First-principles data

compound	system	theory	remark	result
CrF3(01-12) at its fivefold site	reaction Cr* + 3 F* + 3 Hacac(g) → Cr vacancy + Cr(acac)3(g) + 3 HF(g) at a top Cr atom (originally bonded to 5 F), 1.27 nm² cell	RPBE//r2SCAN+rVV10	r2SCAN+rVV10 missed its lab check on which materials etch; includes a rearrangement of the surface; its electronic state is in doubt	total reaction energy per atom removed 2.02 eV
Pca2₁ Hf0.5Zr0.5O2 with 6.25% Al on cation sites and 3.12% Cl on anion sites	σ = 0, Hf15Zr15Al2O62Cl2 SQS (one configuration), monodomain, direction 1 = longest axis, direction 3 = +P defined from the fluorite structure	PBEsol	not checked against measurements; uncertain, as one strain is very soft	d33 piezoelectric coefficient -2.8 pm/V; d31 piezoelectric coefficient -7.4 pm/V; d32 piezoelectric coefficient -2.6 pm/V; d15 piezoelectric coefficient -7.5 pm/V; d24 piezoelectric coefficient 6.2 pm/V